- kotoite (magnesium orthoborate): r²SCAN calculated smallest valence-to-conduction band separation at the same k-point 6.52 eV
- trigonal Ag$_2$Sc$_2$ZrS$_6$ [P$\bar{3}$1m]: HSE calculated smallest valence-to-conduction band separation at the same k-point 2.13 eV, calculated band-gap energy (incl. SOC) 1.71 eV